When MgAg5Zn2 (I4/mmm) is calculated with PET-OMAD-S (machine-learned potential), the softest optical mode frequency at q = 0 (negative if unstable) is -35.34 cm⁻¹. We ran BEEF-vdW on Heusler Co$_{2}$FeSi and found that its mean atomic volume is 11.2 A^3/atom. When HfCoNi4 (F-43m) is calculated with PET-OMat-S (machine-learned potential), the E$_{f}$ is -0.27 eV/atom. We ran HSE06@PBE on SnGeSi2O8 (P3) and found that its calculated minimum direct band gap is 5.407 eV. We ran DFT-HSE06 on RhNiZnGa (F-43m) (+2.4% biaxial strain in the (110) plane) and found that its calculated VBM–CBM gap is 0.00 eV. When Rb$_{3}$VSeTe$_{3}$ (R3m, rhombohedral) (in the Rb$_{3}$NbSeTe$_{3}$ lattice) is calculated with DFT-HSE06, the calculated VBM–CBM gap is 1.63 eV. We ran DFT-PBEsol on CaLi$_{4}$P$_{2}$ (R$\bar{3}$m, rhombohedral) and found that its a is 4.191 Å, its lattice constant c is 22.30 Å, its density is 1.906 g/cm^3 and its average nearest-neighbor distance is 2.544 Å. When KTaI$_{6}$ (C2/m, monoclinic) is calculated with DFT (LDA), the calculated minimum direct band gap is 1.112 eV.